According to r2SCAN + spin-orbit coupling, Cd2PaVO6 (R3) has an anisotropy constant K of -0.11 MJ/m³ and a magnetocrystalline anisotropy energy of -0.086 meV per magnetic atom.

According to r2SCAN+rVV10 with HSE06 band edges, a GaSe/BiITe heterobilayer has a barrier height for electrons going from BiITe to GaSe of 1.382 eV.

At the DFT (r2SCAN) level, the point defect Ru(Al) in non-crystalline Al₀.₅N₀.₅ (mean over sites, Fermi level at the valence band's top, against hcp Ru and fcc Al) (remark: the same calculation in HSE06 failed its lab check in oxides; a learned potential made the glass) shows a ΔH_f of the defect, charge state +3 of 5.25 eV, a ΔH_f of the defect, charge state +2 of 4.64 eV, a ΔH_f of the defect, charge state +1 of 4.64 eV, a ΔH_f of the defect, charge state 0 of 5.64 eV and a ΔH_f of the defect, charge state -1 of 7.44 eV.

According to DFT (r2SCAN), the Mössbauer hyperfine parameters of 197Au in Au₂La (P6/mmm) has a Mössbauer quadrupole splitting of gold of 3.77 mm/s, a zz component of the Au electric-field-gradient tensor in its principal axis system of 35.6 ×10²¹ V/m² and an asymmetry parameter η of the Au EFG tensor of 0.00.

According to DFT (r2SCAN), InFeCu₂S₄ (I4̄2m) has a single-axis rms displacement u_rms (Cu, 0 K) of 0.053 angstrom, a single-axis rms displacement u_rms (Fe, 0 K) of 0.046 angstrom, a single-axis rms displacement u_rms (In, 0 K) of 0.042 angstrom and a single-axis rms displacement u_rms (S, 0 K) of 0.051 angstrom.

According to DFT (r2SCAN), amorphous Al1O0.33N0.78 on Si (remark: a learned potential made the glass; this method failed its lab check) has a density of the dielectric of 3.034 g cm⁻³ and a high-frequency dielectric constant of the insulator of 3.930.

According to DFT (r2SCAN), Cu₄PtCa₂Ge₃ (P4̄m2) has a zz component of the Pt electric-field-gradient tensor in its principal axis system of 5.89 ×10²¹ V/m² and an asymmetry parameter η of the Pt EFG tensor of 0.00.

According to r2SCAN+rVV10 with HSE06 band edges, the point defect Ti(V) in V₂O₅ (C2/m) has a (2+/+) defect level below the bottom of the conduction band of 1.95 eV.

According to DFT (r2SCAN), Zn₅Cu₂Ir₂ (P1̄) has a zz component of the Ir electric-field-gradient tensor in its principal axis system of -7.43 ×10²¹ V/m², an asymmetry parameter η of the Ir EFG tensor of 0.95, an Ir quadrupolar coupling constant C_Q (absolute value) of 147 MHz and a highest-frequency Ir NQR line of 83.6 MHz.

At the r2SCAN+rVV10 level, GaAuTe₂ (Ibam) shows a zz component of the Au electric-field-gradient tensor in its principal axis system of -41.1 ×10²¹ V/m², an asymmetry parameter η of the Au EFG tensor of 0.01, an Au quadrupolar coupling constant C_Q (absolute value) of 543 MHz and a highest-frequency Au NQR line of 272 MHz.

At the r2SCAN with HSE06 band edges level, the point defect La(Ta) in monoclinic TaLaO₄ (in the growth that favours it most) (remark: further charges may be stable) shows a defect formation energy E^f for a mid-gap Fermi level of 1.61 eV.

At the DFT (r2SCAN) level, Rb₂CuV₂O₁₂P₂ (P2₁/c) shows an O rms displacement from equilibrium along a, ⟨u_a²⟩^(1/2), at 298 K of 0.121 angstrom, a root mean square displacement (RMSD) of O along the crystallographic b axis at 298 K of 0.115 angstrom and an rms displacement of O along c at 298 K of 0.129 angstrom.

According to r2SCAN+rVV10 with HSE06 band edges, 1L-BiOI supported on Y (0001) (remark: the sheet didn't stay whole; this method failed a lab check: a barrier's change between two contacts, against spectra) has a Schottky barrier height for electrons of -0.81 eV.

At the r2SCAN+rVV10 level, GaInMgSe₄ (I4̄) shows a single-axis rms displacement u_rms (Ga, 0 K) of 0.046 angstrom and a single-axis rms displacement u_rms (Se, 0 K) of 0.046 angstrom.

According to r2SCAN + spin-orbit coupling, CoMnSi₂ (P4/mmm) has an anisotropy constant K of 0.026 MJ/m³ and a magnetocrystalline anisotropy energy of 0.0066 meV per magnetic atom.

At the DFT (r2SCAN) level, BiAuNb (I4/mmm) shows an Au quadrupolar coupling constant C_Q (absolute value) of 47.8 MHz and a highest-frequency Au NQR line of 23.9 MHz.

At the DFT (r2SCAN) level, PtMoTa₂ (P4/mmm) shows a zz component of the Ta electric-field-gradient tensor in its principal axis system of -4.99 ×10²¹ V/m², an asymmetry parameter η of the Ta EFG tensor of 0.34, a Ta quadrupolar coupling constant C_Q (absolute value) of 383 MHz and a highest-frequency Ta NQR line of 81.0 MHz.

At the r2SCAN with HSE06 band edges level, the point defect Baᵢ in HfBa₂O₄ (I4/mmm) (in the growth that favours it most) shows a defect formation energy E^f for a mid-gap Fermi level of 1.91 eV.

According to DFT (r2SCAN), AlLa₂Ge (Amm2) has a total magnetic moment per atom of 0.00 μ_B/atom.

According to DD-RSH-CAM, Sb on Te's site in ScVTe2O8 (P21/c) (site 4e at 0.21 0.66 0.07) has a (+/−) defect level above the top of the valence band of 1.99 eV and a (+/−) defect level below the bottom of the conduction band of 3.12 eV.

At the DFT (r2SCAN) level, Tl3MgHg2F9 (P-3m1) shows a zz component of the Mg electric-field-gradient tensor in its principal axis system of 0.018 ×10²¹ V/m², a Mg quadrupolar coupling constant C_Q (absolute value) of 0.087 MHz, a highest-frequency Mg NQR line of 0.026 MHz, a zz component of the Hg electric-field-gradient tensor in its principal axis system of 1.70 ×10²¹ V/m² and an asymmetry parameter η of the Hg EFG tensor of 0.00.

At the DFT (r2SCAN) level, ZnKB₃O₆ (P1̄) (at 300 K) shows a median mean free path (MFP) of heat-conducting phonons of 25 nm.

According to DFT (r2SCAN), the neutral point defect V(Rh) in RhLi₂F₆ (P4₂/mnm) (Rh-rich) (remark: ends as another defect, in which one Li atom has moved into the empty site) has a formation energy of 9.40 eV.

According to HSE06 + spin-orbit coupling, holes in Sb₄S₃ (R3̄m) has a maximum S²σ/τ at 300 K of 1.8 ×10¹⁰ W/(m K² s), a maximum S²σ/τ at 600 K of 3.8 ×10¹⁰ W/(m K² s) and a maximum S²σ/τ at 900 K of 3.3 ×10¹⁰ W/(m K² s).

According to r2SCAN with HSE06 band edges, the point defect Gd(Sr) in CuSrAs (P6₃/mmc) (in the growth that favours it most) (remark: further charges may be stable) has a defect formation energy at the valence band maximum (q = +1) of 0.79 eV and a defect formation energy at the valence band maximum (q = 0) of 1.21 eV.

According to hybrid DFT (HSE06), Pa₂AcCeO₈ (I4̄m2) has a maximum absolute local magnetic moment on Ce (atomic-sphere integration) of 0.94 μ_B.

According to DFT (r2SCAN), AlGaAg₂O₄ (P3̄m1) has a mean CLTE (100 K) of 3.3 ×10⁻⁶ K⁻¹, a mean CLTE (200 K) of 6.4 ×10⁻⁶ K⁻¹, a mean CLTE (300 K) of 8.1 ×10⁻⁶ K⁻¹, a mean CLTE (400 K) of 9.0 ×10⁻⁶ K⁻¹, a mean CLTE (500 K) of 9.5 ×10⁻⁶ K⁻¹ and a mean CLTE (700 K) of 10.0 ×10⁻⁶ K⁻¹.

At the DFT (r2SCAN) level, Ba₅Si₂As (I4/mcm) shows a ΔH_f of -0.72 eV atom⁻¹.

According to HSE06 + spin-orbit coupling, holes in hexagonal delafossite CuYO₂ has a thermopower at 600 K for a doping level of 1e+18 cm⁻³ of 830 uV/K, a thermopower at 600 K for a doping level of 1e+19 cm⁻³ of 631 uV/K, a thermopower at 600 K for a doping level of 1e+20 cm⁻³ of 433 uV/K and a thermopower at 600 K for a doping level of 1e+21 cm⁻³ of 236 uV/K.

According to DFT (r2SCAN), Pt₃Li₃O₈ (R3̄m) has a closest Li–O contact distance of 1.98 angstrom and a closest Pt–O contact distance of 2.00 angstrom.

At the HSE06 + spin-orbit coupling level, holes in Na₂SnGe₂O₈H₂ (P1̄) (remark: The holes are so heavy that they may hop rather than move in bands, which the calculation assumes) shows a maximum S²σ/τ at 900 K of 6.4 ×10¹⁰ W/(m K² s).

According to r2SCAN + spin-orbit coupling, Pt₃Ni₄V₂ (P1̄) has an orbital magnetic moment of vanadium with spins along [−0.76 1 −0.40] of 0.000 μ_B and an orbital magnetic moment of vanadium with spins along [0.70 1 0.20] of -0.005 μ_B.